[G₀W₀@r2SCAN] 1T-silicon ditelluride: excited-electron lifetime at 2 eV from one-shot GW = 3.5 fs, G0W0 electron inelastic mean free path at 2 eV = 1.8 nm, G0W0 electron inelastic mean free path at 5 eV = 1.63 nm, quasihole lifetime at 2 eV from one-shot GW = 2.7 fs, hot-hole inelastic mean free path λh at 2 eV from one-shot GW = 2.0 nm
[r2SCAN+D4] La4Rh2Br3 (P-3m1): net spin moment = 0.00 μB per atom
[DFT (PBEsol)] Cu2In3 (P-3m1): V/N = 18.9 A^3/atom
[r2SCAN+rVV10] LiCd2InS4 (Cm): D_calc = 4.14 g cm⁻³, E_compound − E_competing phases = 21 meV per atom, E_coh = 3.33 eV atom⁻¹